First-principles data

wurtzite GaN in P63mc, P on N's site next to P on N's site, charge +1, spin 1/2, about Cs symmetry, nucleus: Ga with 4 N at 1.93 to 1.95 Å, 5.04 Å from the atom with the most spin, mean of 2 alike by DD-PBE0 on HSE06 geometries (remark: this charge is never the stable one) => ⁶⁹Ga quadrupolar coupling constant C_Q -5.51 MHz, spin density integrated over the atom's Voronoi cell 0.004 electrons
beta-Ga2O3 in C2/m, Hf on Ga's site next to Li on Ga's site, charge +1, spin 1, on the Ga site with 4 O at a mean 1.84 Å and the Ga site with 6 O at a mean 2.00 Å, about C1 symmetry, nucleus: Ga with 6 O at 1.93 to 2.06 Å, 2.01 Å from the atom with the most spin by DFT-HSE06 => ⁶⁹Ga quadrupolar coupling constant C_Q 12.3 MHz, asymmetry parameter η 0.60, spin density integrated over the atom's Voronoi cell -0.007 electrons, site-projected net spin of s character (PAW sphere) -0.004 electrons, PAW-sphere p spin population of the atom -0.007 electrons